DFT results

[HSE06] ordered In0.25Al0.75P [P-43m, cubic], Bi substituting for P, an ordered alloy: d_min(Bi–Al), q = +1 = 2.66 Å, off-centre displacement of the Bi atom at charge +1 = 0.09 Å, d_min(Bi–Al), q = 0 = 2.62 Å, off-centre displacement of the Bi atom at charge 0 = 0.03 Å